{"formula": "trigonal Nb7S12F", "sg": "P31m", "xc": "r²SCAN+rVV10", "volume [Å³/atom]": 22}